DFT results

r2SCAN+U predicts that LiSr₈Cu₃(AsO₄)₇(ClO₄) (P1) has a magnetic moment of 0.00 μ_B/atom.
r2SCANh gives K2NiF4-type Sr₂TiO₄ a magnetic moment of 0.00 μ_B/atom.
r²SCAN predicts that alluaudite-type Na₃In₂(PO₄)₃ has a magnetic moment of 0.00 μ_B/atom.
r2SCAN+rVV10 gives Mg₅Cd₃Hf₃SnO₁₆ (P1) a magnetic moment of 0.00 μ_B/atom.